First-principles data

## InAs (indium arsenide) (No. 186), glide on (10-10) with slip vector 1/3[-12-10], d = 2.49 Å between the atomic planes on either side of the cut
DFT-r2SCAN results
remark: not checked against measurements
unstable stacking energy, atoms relaxed laterally as well as along the fault normal: 781 mJ/m²
fractional slip displacement at the energy maximum, with lateral as well as normal relaxation: 0.5

## TaP (I41md), slip by [010] on (001), between atomic planes 1.90 Å apart
DFT-r2SCAN results
remark: not checked against measurements
unstable stacking energy, atoms relaxed only perpendicular to the fault plane: 2656 mJ/m²
normalised shear displacement at the peak of the γ-line, out-of-plane relaxation only: 0.5
peak restoring shear stress from the GSFE curve, normal-only relaxation: 25.76 GPa

## PdGe (Pnma), slip by [010] on (001), between atomic planes 0.98 Å apart, axes b < a < c
DFT-r2SCAN results
remark: not checked against measurements
unstable stacking energy, atoms relaxed laterally as well as along the fault normal: 1006 mJ/m²
fractional slip displacement at the energy maximum, with lateral as well as normal relaxation: 0.5

## Cu (copper) (No. 225), glide on (111) with slip vector 1/6[11-2], 3% compressive strain normal to the plane, including the work done against the constant normal stress
RPBE on r2SCAN geometries results
remark: not checked against measurements
unstable stacking energy, atoms relaxed only perpendicular to the fault plane: 210 mJ/m²
generalized stacking fault energy (GSFE) at the end of the slip path, relaxed only normal to the fault plane: 51.6 mJ/m²